First-principles data

Formula  Symmetry  Functional  Result
Ga₄SnSb₂Se  #121  r2SCAN+rVV10  band centre from the valence band top (filled shells, Se 4p) -4.09 eV
CrPSeS₃  #12  r2SCAN+rVV10  band centre from the valence band top (filled shells, S 3p) -2.81 eV
Be2Si2AsP3  C2  DFT (r2SCAN)  band centre from the valence band top (filled shells, P 3p) -3.35 eV
Rb₂YbMgBi₂  #115  r2SCAN+rVV10  band centre from the valence band top (filled shells, Bi 6s) -10.87 eV; electrons per atom (filled shells, Bi 6p) 4.3; band centre from the valence band top (filled shells, Bi 6p) -2.27 eV
Tl₃Nd₂PmSe₆  #12  r2SCAN+rVV10  band centre from the valence band top (filled shells, Se 4p) -2.50 eV
CsLa₂AgS₄  #63  r2SCAN+rVV10  band centre from the valence band top (filled shells, La 4f) -1.28 eV; electrons per atom (filled shells, S 3p) 4.9; band centre from the valence band top (filled shells, S 3p) -1.91 eV
CmI2Cl  C2/m  r2SCAN+rVV10  band centre from the valence band top (filled shells, Cl 3p) -2.86 eV
CsGdHgS₃  #63  r2SCAN+rVV10  band centre from the valence band top (filled shells, Hg 5d) -6.42 eV; electrons per atom (filled shells, S 3p) 4.9; band centre from the valence band top (filled shells, S 3p) -1.59 eV
Rb₂KGdCl₆  #225  r2SCAN+rVV10  band centre from the valence band top (filled shells, Gd 4f) -2.47 eV; electrons per atom (filled shells, Cl 3p) 5.6; band centre from the valence band top (filled shells, Cl 3p) -0.85 eV
UH₂Te  #59  DFT (r2SCAN)  band centre from the valence band top (filled shells, Te 5s) -11.03 eV; electrons per atom (filled shells, Te 5p) 4.1; band centre from the valence band top (filled shells, Te 5p) -2.45 eV
K2Tl2SnBr6  C2/m  r2SCAN+rVV10  band centre from the valence band top (filled shells, Sn 5s) -4.94 eV; electrons per atom (filled shells, Sn 5p) 1.4; electrons per atom (filled shells, Br 4p) 5.5; band centre from the valence band top (filled shells, Br 4p) -2.10 eV
Li2Cu2US4  C2/m  DFT (r2SCAN)  band centre from the valence band top (filled shells, S 3p) -3.96 eV
Rb₂CaCeSe₄  #10  r2SCAN+rVV10  band centre from the valence band top (filled shells, Se 4p) -1.20 eV
In₂CrGeSe₆  #15  r2SCAN+rVV10  band centre from the valence band top (filled shells, Ge 4s) -7.60 eV; electrons per atom (filled shells, Ge 4p) 2.1; electrons per atom (filled shells, Se 4p) 4.5; band centre from the valence band top (filled shells, Se 4p) -2.97 eV
NaLiIn2Te4  I-4  r2SCAN+rVV10  band centre from the valence band top (filled shells, Te 5p) -1.46 eV
Gd₆Al₂SiS₁₄  #143  DFT (r2SCAN)  band centre from the valence band top (filled shells, S 3p) -2.14 eV
Cs2Ag2ThS4  C2/m  r2SCAN+rVV10  band centre from the valence band top (filled shells, Th 5f) -1.59 eV; electrons per atom (filled shells, S 3p) 4.9; band centre from the valence band top (filled shells, S 3p) -2.32 eV
Cs2TlI5  I4mm  r2SCAN+rVV10  band centre from the valence band top (filled shells, I 5p) -1.37 eV
PbIBr2  C2/m  r2SCAN+rVV10  band centre from the valence band top (filled shells, Br 4p) -1.99 eV
Pb₂I₃Br  #186  r2SCAN+rVV10  band centre from the valence band top (filled shells, Br 4p) -2.06 eV
KLiCeSe₃  #11  r2SCAN+rVV10  band centre from the valence band top (filled shells, Se 4p) -1.20 eV
CH₃Cl₃Sn  #62  r2SCAN+rVV10  band centre from the valence band top (filled shells, H 1s) -5.61 eV; electrons per atom (filled shells, Cl 3p) 5.4; band centre from the valence band top (filled shells, Cl 3p) -1.23 eV
NaTl₂RhCl₆  #225  r2SCAN+rVV10  band centre from the valence band top (filled shells, Cl 3p) -2.43 eV
RbCuThSe₃  #63  r2SCAN+rVV10  band centre from the valence band top (filled shells, Th 5f) -1.33 eV; electrons per atom (filled shells, Se 4p) 4.7; band centre from the valence band top (filled shells, Se 4p) -2.26 eV